DFT results

α-AlF3(01-12) at its fivefold site, ligand transfer F* + Ga(NMe2)3 → NMe2* + GaF(NMe2)2, which hands NMe2 to a top Al atom (originally bonded to 5 F), 1.92 nm² cell by r2SCAN+rVV10 (remark: the saddle may be that of another motion) => transition-state Bader charge of the reacting Al atom 2.63 e, transition-state Bader charge of the reacting F atom -0.81 e, transition-state Bader charge of the reacting Ga atom 1.73 e, transition-state Bader charge of the reacting N atom -1.40 e